First-principles data

- ordered HgSe0.2Te0.8 (space group I4/mmm): rev-vdW-DF2 formation energy from the elements -0.12 eV per atom